DFT results

We ran r2SCAN on K2Th2O5 (Pnna) and found that its theoretical min. direct gap is 3.48 eV.
When vanadium(V) fluoride (Pnma) is calculated with HSE06, the theoretical min. direct gap is 4.82 eV.